According to DFT-r2SCAN, monoclinic HfZrS (#12) has a ratio of absorption cross-section to particle volume for a small sphere suspended in water at wavelengths of 400 to 700 nm of 14 μm²/μm³ and a ratio of absorption cross-section to particle volume for a small sphere suspended in water at wavelengths of 700 to 1350 nm of 5.3 μm²/μm³.